Computed values

Within SevenNet-0 (machine-learned potential), Co3Sn2 (space group R-3m) (+4.5% biaxial strain in the (0001) plane, other dimensions held) is found to have an E$_{strain}$ of 44.96 meV/atom and an average of the two in-plane principal stresses (tension taken as positive) of 9.228 GPa.
Within PBEsol, Pb$_{4}$SSe$_{3}$ (space group R$\bar{3}$m) (+2% strain along [11$\bar{2}$0], no Poisson relaxation) is found to have an E$_{strain}$ of 3.007 meV/atom and a uniaxial stress (tension positive) of 1.772 GPa.
rock-salt CdTe (space group Fm-3m) (-4.5% biaxial strain in the (001) plane, other dimensions held) was studied in MACE-MPA-0 (machine-learned potential), where its E$_{strain}$ equals 46.20 meV/atom and its average of the two in-plane principal stresses (tension taken as positive) equals -6.605 GPa.
Ba$_{3}$Ti$_{2}$O$_{7}$ (barium titanium oxide) (space group Fmm2) ((001) in-plane biaxial strain of -1%) was studied in PET-MAD-S 1.6 (machine-learned potential), where its E$_{strain}$ equals 2.438 meV/atom and its average of the two in-plane principal stresses (tension taken as positive) equals -2.781 GPa.
Within PBEsol, ZnS (space group P3m1) (-2% biaxial strain in the (0001) plane) is found to have an E$_{strain}$ of 8.304 meV/atom and an average of the two in-plane principal stresses (tension taken as positive) of -3.321 GPa.
Within SevenNet-l3i5 (machine-learned potential), Ti3Sn (space group Pm-3m) (+1.5% uniaxial strain along [001], other dimensions held) is found to have an E$_{strain}$ of 1.560 meV/atom and a uniaxial stress (tension positive) of 1.828 GPa.
Within MACE-MPA-0 (machine-learned potential), Mg$_{2}$CdZn$_{3}$O$_{6}$ (magnesium cadmium zinc oxide) (space group P3m1) (+2% (11$\bar{2}$0) biaxial strain, out-of-plane dimension fixed) is found to have an E$_{strain}$ of 9.102 meV/atom and an average of the two in-plane principal stresses (tension taken as positive) of 6.576 GPa.
HfZr$_{3}$O$_{8}$ (hafnium zirconium oxide) (space group Pmm2) ((100) in-plane biaxial strain of -2%) was studied in PET-OMat-S (machine-learned potential), where its E$_{strain}$ equals 8.134 meV/atom and its average of the two in-plane principal stresses (tension taken as positive) equals -5.888 GPa.